HSE06+SOC gives Bi2Sr4S (Cmce, orthorhombic) a Seebeck coefficient S of the undoped material at 300 K of -566 uV/K, a Seebeck coefficient S of the undoped material at 600 K of -362 uV/K and a Seebeck coefficient S of the undoped material at 900 K of -271 uV/K.